Relaxed structures from a DFT study of Ru on Mg's site in MgZnSe2 (P-4m2)

They can include metastable forms and reference structures, such as a clean host or a free molecule. Learned potentials proposed many of the starting structures, and made any amorphous part.

A periodic cell (Mg11RuSe24Zn12, charge +1, net moment 1 μB), relaxed in HSE06 with forces of up to 0.14 eV/Å left:
48
Lattice="-4.0806 -8.1612 -5.8158 4.0806 -8.1612 5.8158 -8.1612 4.0806 5.8158" pbc="T T T"
Zn -6.169 -6.146 -2.867
Se -2.052 -12.221 -1.528
Se -6.121 -8.162 -1.492
Se -2.028 -8.158 -1.465
Se -6.176 -4.09 -1.525
Se -2.072 -4.085 -1.525
Ru -0.023 -16.288 -0.002
Mg -4.092 -12.218 0
Mg -4.085 -8.172 0.035
Mg -8.232 -4.085 0.007
Mg -4.121 -4.094 -0.002
Se 0.013 -14.414 1.543
Se 0.002 -10.231 1.531
Se -8.161 -6.121 1.514
Se -4.077 -6.122 1.528
Se 0.022 -6.073 1.524
Se -8.164 -2.037 1.501
Se -4.082 -2.038 1.499
Se 0.012 -1.865 1.499
Se -4.093 -10.216 1.563
Zn -6.16 -10.156 2.89
Zn -2.037 -10.195 2.924
Zn -10.148 -6.073 2.938
Zn -6.116 -6.118 2.908
Zn -2.031 -6.109 2.897
Zn -6.124 -2.05 2.894
Zn -2.083 -1.997 2.915
Zn -10.14 -2.069 2.95
Se -6.299 -12.256 4.298
Se -6.111 -8.159 4.305
Se 2.193 -8.17 4.264
Se -1.96 -8.146 4.288
Se -6.125 -4.078 4.286
Se -2.015 -4.052 4.256
Se -6.131 -0.005 4.286
Mg -8.158 -8.201 5.804
Mg -4.035 -8.172 5.778
Mg 0.072 -8.147 5.829
Mg -8.132 -4.073 5.842
Mg -4.068 -4.071 5.768
Mg -4.095 0.01 5.806
Mg -8.171 0.06 5.791
Se -4.076 -6.124 7.275
Se -0.01 -6.096 7.342
Se -4.074 -2.037 7.295
Zn -6.086 -6.177 8.665
Zn -2.081 -6.175 8.682
Zn -6.081 -1.981 8.68
